Computed values

Q: What does GGA-PBEsol give for GaB4AsSb4 (Cm, no. 8) (biaxially strained by -3.6% in the (001) plane)?
A: The average volume per atom is 17.9 Å³/atom.

Task: estimate the SevenNet-l3i5 (machine-learned potential) result for VCu2NaS4 (P-42m, no. 111) (uniaxially strained by -1.2% along [110]).
Answer: average volume per atom 24.5 Å³/atom